Calculated properties

SnAu₂BaSeS₃ in P1, triclinic by r2SCAN+rVV10 => rms displacement along one axis at 0 K (Ba) 0.048 Å, rms displacement along one axis at 0 K (Au) 0.041 Å, rms displacement along one axis at 0 K (Sn) 0.041 Å, rms displacement along one axis at 0 K (Se) 0.047 Å, rms displacement along one axis at 0 K (S) 0.056 Å
C₁₀H₁₀N₄O₂ in P1̄, triclinic by r2SCAN+rVV10 shifted to the HSE06 gap => Abbe number 8.2